DFT results

compound	space group	case	method	remark	result	lab value
Ga3N2As	I-4m2	-	HSE06	-	average volume per atom 15 A^3/atom	-
Al6Si5	R-3c	uniaxially strained by +2% along [0001], zero transverse strain	MVS	-	mh* (harmonic average over directions) 0.363 m_0	-
C16H2Br2F10N4	P-1	pressure: 6 GPa	AM05	doubtful	electron effective mass m* 3.57 m_0	-
BaSrGa4O8	P1	-	MACE-MPA-0 (machine-learned potential)	-	softest optical mode frequency at q = 0 (negative if unstable) 45.14 cm⁻¹	-
Cd4MnPd5	P4/mmm	AFM stacking of FM (100) layers	PBEsol	-	net spin moment 0.0 Bohr magnetons per atom	-
Nb2MoO8	Cmm2	-	DD-RSH-CAM	-	theoretical lowest direct bandgap 3.627 eV	-
Ba2Lu2O5	Ima2	-	MVS	-	theoretical band gap Eg 2.8 eV	-
Sn2HfSe5S	Cm	-	r2SCAN+D3(BJ)	-	average volume per atom 26 A^3/atom	-
Pt2PdCo3	P3m1	-	r²SCAN	-	net spin moment 1.1 Bohr magnetons per atom	-
Ru3MoN2	P3m1	-	PBEsol	-	softest optical mode frequency at q = 0 (negative if unstable) -53.65 cm⁻¹	-
Li2CaPbCl6	R3	-3% uniaxial strain along [0001]	HSE06	-	⟨ε⊥⟩ 0.527 %	-
Ba2RuHgN	P4/mmm	-	LDA	-	B0 77 GPa	-
RhCo5Ni4	P3m1	(0001) plane strained biaxially by -2.25%	MACE-MPA-0 (machine-learned potential)	-	average volume per atom 11 A^3/atom	-
Ti4PbSiC2	P-6m2	-	MS1	-	theoretical band gap Eg 0.0 eV	-
HfZrVS6	R3	-	SCAN+rVV10	-	theoretical band gap Eg 0.0 eV	-
BaSnO3	R-3m	-	LDA	-	theoretical band gap Eg 2.6 eV	BaSnO3 (cubic): band gap = 2.95 eV (single crystal, indirect, undoped, optical absorption)
Pb2SnSiSb4	I-4	pressure: 3 GPa	r²SCAN	-	cell length a 8.223 Å; c-axis lattice parameter 6.375 Å; density 8.075 g/cm³; mean NN distance 2.890 Å; shortest Sb nearest-neighbour distance 2.763 Å; d_max from Sb to its first coordination shell 3.221 Å	-
Rb2ZnCdAs2	P-4m2	-	PET-OMat-S (machine-learned potential)	-	B0 20 GPa	-
Ba2AuAg3Ge4	P-4m2	at 1.5 GPa	PBEsol	-	DOS near EF (about ±0.2 eV) 0.472 states/eV per atom	-
K2BaMnV2O8	P-3m1	-	r2SCAN+SOC	-	net spin moment 0.4 Bohr magnetons per atom	-
WRu2Zn	P4/mmm	-	HSE06	-	DOS near EF (about ±0.2 eV) 0.376 states/eV per atom; mean magnitude of the group velocity on the Fermi surface 4.082 10⁵ m/s; Voigt–Reuss–Hill shear modulus 110.6 GPa; Young's modulus (Voigt–Reuss–Hill average) 288.4 GPa; C11 375.9 GPa; C12 236.0 GPa	-
KGaSnS4	I-4	-	PBEsol+D3(BJ)	-	C33 25.77 GPa; C44 8.24 GPa; polycrystalline Poisson's ratio ν (Hill average) 0.287; polycrystalline longitudinal sound velocity 3.316 km s⁻¹; transverse wave speed cT in a polycrystalline solid 1.814 km s⁻¹; θD from the mean sound velocity 203.5 K	-
RbCrS2	C2/c	on the lattice of RbCrSe2	r²SCAN	-	maximum local spin moment 2.626 μ_B	-
MoCo3Si4	R3	+3% biaxial strain in the (10-10) plane, other dimensions held	r²SCAN	-	mean NN distance 2.326 Å; shortest Mo nearest-neighbour distance 2.426 Å; d_max from Mo to its first coordination shell 2.906 Å	-